DFT results

| Crystal | Space group | Functional | Remark | Bulk modulus [GPa] |
|---|---|---|---|---|
| Li2YBiTe4 | P2/m | PBEsol | - | 35 |
| Ta2VCN2 | Cm | PET-MAD-S 1.6 (machine-learned potential) | - | 271 |
| Co2Al2Ge | P-3m1 | PBEsol | - | 163 |
| MnCo2InGa2 | I4/mmm | SevenNet-l3i5 (machine-learned potential) | - | 99 |
| Nb2HgCl6 | C2/m | HSE06+D3(BJ) | - | 25 |
| LaNiSiN | P4/nmm | PBEsol | - | 150 |
| Ca2MgSe3 | Immm | PBEsol | - | 55 |
| TiNiSi | P4/nmm | MACE-MPA-0 (machine-learned potential) | - | 161 |
| NbW4 | I4/m | PBEsol | - | 293 |
| SrMn2Bi2 | P-3m1 | HSE06 | not the ground state | 38 |
| ZrRhAg2 | I4/mmm | SevenNet-l3i5 (machine-learned potential) | - | 124 |
| AgAlTe2 | I-42d | r²SCAN | - | 47 |
| Mo2Al | I4/mcm | PBEsol | - | 207 |
| Ta3NbMo3Pt | Pmmm | MACE-MPA-0 (machine-learned potential) | - | 258 |
| ZnSbP | P3m1 | rVV10 | - | 49 |
| ZrNbCSn | P-3m1 | PET-MAD-S 1.6 (machine-learned potential) | - | 116 |
| Hf3NbAl2C2 | P3m1 | PBEsol | - | 154 |
| BaRh2In | R-3m | PET-OMAD-S (machine-learned potential) | - | 65 |
| AgCu2Al | P-6m2 | EAM (force field) | - | 105 |
| Zn2BiS | R-3m | HSE06 | - | 63 |
| Au2Ni2SnSb | I4mm | PBEsol | - | 123 |
| Pd2SiGe2 | Cm | PET-OMat-S (machine-learned potential) | - | 96 |
| Cu2AgNi3O6 | C2/m | r²SCAN | doubtful: the cell is unstable against strain in DFT | 177 |
| Fe8Co3Ni | C2/m | PBEsol | - | 213 |
| SbNTe | P21/c | HSE06+D3(BJ) | - | 9 |
| MgBeGe2As2P2 | C2 | PBEsol | - | 71 |
| KInO2 | P63/mmc | PET-OMAD-S (machine-learned potential) | - | 92 |
| Nb4C2SnS | P-6m2 | PET-OMat-S (machine-learned potential) | - | 165 |
| Ca2AgInS4 | Cm | PBEsol | - | 29 |
| KAgF6 | R-3m | PBEsol | - | 18 |
| LaIn2BiTe3S | Pm | PBEsol | - | 26 |
| TiSi3O8 | P2/m | PET-OMAD-S (machine-learned potential) | - | 266 |